Computed values

- monoclinic hafnium(IV) oxide, substitutional silicon on the hafnium site complexed with substitutional niobium on the hafnium site, charge -2, spin 1/2, about C1 symmetry, nucleus: O with 3 Hf at 2.07 to 2.15 Å, 6.22 Å from the atom with the most spin: PBEsol on HSE06 geometries (remark: may be spin-contaminated) a_iso(¹⁷O) 23.8 MHz, anisotropic ¹⁷O hyperfine coupling constant b (A∥ = a + 2b) 3.33 MHz, nuclear quadrupole coupling constant of ¹⁷O 0.77 MHz, spin-up minus spin-down electron count in the atom's Voronoi cell -0.039 electrons